First-principles data

## HfO2(-111) (monoclinic, hydroxylated, 2.3 terminal OH nm⁻² + 2.3 bridging OH nm⁻²), N atom (bonded to 2 C and Si) of intact adsorbed SiH2(NMe2)2, coverage = 0.76/nm2
r²SCAN on r²SCAN+rVV10 geometries results
remark: a bond of the surface opens
ground-state q_Bader(N): -1.55 e
q_Bader(N) with the core hole (hole charge included): -1.32 e
ΔN_Bader of the adsorbate (core-hole state minus ground state, overestimates charge transfer): 0.17

## GaAlAs2 (P-4m2) with Mg on 3.12% of the Ga sites (3.4×10²⁰ cm⁻³), ordered alloy, periodic array of neutral dopants, at the undoped r2SCAN lattice, no spin-orbit coupling
r2SCAN meta-GGA results
remark: not checked against measurements
penetration of the Fermi level into the valence band of the impurity-free host with as many holes in a uniform negative background: 0.121 eV

## Os–Tl pair (neutral atoms, isolated), state: lowest found, ratio: interaction energy / unscreened nuclear repulsion energy
scalar-relativistic r²SCAN results
remark: not checked against measurements; lacks spin-orbit coupling, which matters here
screening function φ(1.2 Å): 0.00197
screening function φ(1.3 Å): 0.00139
screening function φ(1.4 Å): 0.000984
screening function φ(1.5 Å): 0.000690
screening function φ(1.6 Å): 0.000474
screening function φ(1.8 Å): 0.000206

## B-Nb2O5, interstitial cobalt atom (Co_{i})
G₀W₀@r²SCAN + r²SCAN relaxation energies results
remark: a lower state may be missing; less sure for a partly filled d or f shell; the host's gap is unsure; not converged with the cell's size; not checked against measurements
transition level ε(+3/+4) measured from the VBM: 0.92 eV

## alpha-SnO (space group P4/nmm), Ce on Sn's site, with the pure elements as reservoirs
r²SCAN+rVV10 with HSE06 band edges results
remark: an unsure finite-size correction; not checked against measurements
defect formation enthalpy with the Fermi energy at midgap: -3.68 eV
thermodynamically stable charge state at E_F = E_VBM + E_g/2: 1 e

## 2-atom indium cluster supported on β-Si3N4(10-10) bearing 4.5 NH2 and 4.5 NH per square nanometre, before reaction with the surface
r²SCAN+rVV10 results
remark: this method missed its lab check; may include a change of the surface itself
relative energy of the upright or heaped isomer with respect to the flat-lying isomer: 0.29 eV

## LiF(100), ligand transfer F* + Hhfac → hfac* + HF, which hands hfac to a top Li atom (originally bonded to 5 F), 1.18 nm² slab cell
r²SCAN+rVV10 results
remark: this method missed its lab check on barriers; a lower path may exist; no saddle was found; the barrier may be largely the molecule's release from another site; the product has a lower form
intrinsic activation energy (relative to the adsorbed reactant): 1.93 eV

## zinc-blende GaAs (space group F-43m), C on As's site next to Ga on As's site, in its lowest form at each charge
DD-r²SCAN results
remark: the spin is unsure
minimum principal component of the elastic dipole tensor for q = 0 (positive = expansive): -12.7 eV
intermediate eigenvalue of the elastic dipole tensor in charge state 0 (positive for lattice expansion): -10.2 eV
maximum eigenvalue of the elastic dipole tensor P_ij for q = 0 (positive = expansive): -2.6 eV

## interstitial H atom in the vicinity of the a-La2O3/a-SiO2 interface, amorphous La2O3 layer, 4.0 Å away from interface 1, bonded to 1 oxygen when the charge is +2 and to 2 lanthanum when it is -1
r2SCAN meta-GGA results
remark: one site in one model; the H stays a proton, with its electrons on the stack's own atoms; a charge may be bound only by the small cell; its depth differs with its charge; the same calculation in HSE06 missed its lab check
effective correlation energy U for defect charge q = 0: -1.78 eV

## RhSi (space group Pnma), interstitial Ag
RPBE on r²SCAN geometries results
remark: not checked against measurements; it pushes an atom of Rh off its site
solution energy of Ag relative to bulk Ag: 3.80 eV

## amorphous In-Ga-Zn oxide (In:Ga:Zn = 1:3:6), O atom (bonded to 2 Ga and 2 Zn; to 1 Ga and 2 Zn without the defect; 2.64 Å from the defect) at interstitial H (charge -1; as H on metal; nearest metals Zn at 1.6 Å, Zn at 1.8 Å, Ga at 2.5 Å, Zn at 3.1 Å and Zn at 3.3 Å)
r2SCAN meta-GGA results
remark: not checked against measurements; a learned potential made the glass; usually not the lowest form at this charge; without the cell's charged background, about 0.2 eV higher per unit of positive charge; with the core hole its sign may differ
initial-state O 1s core-level binding energy shift relative to the O average in the defect-free film: -0.10 eV
O 1s binding energy shift in the initial-state approximation, relative to the same atom without the defect: 0.33 eV

## amorphous In-Zn oxide (In:Zn = 5:1), O atom (bonded to 4 In at 2.18 to 2.28 Å) (the higher in coupling of 2 such), defect-free, quenched sample 6
r2SCAN meta-GGA results
remark: such values missed their lab check; a learned potential made the glass
NQCC C_Q for ¹⁷O: 1.86 MHz
η (EFG): 0.75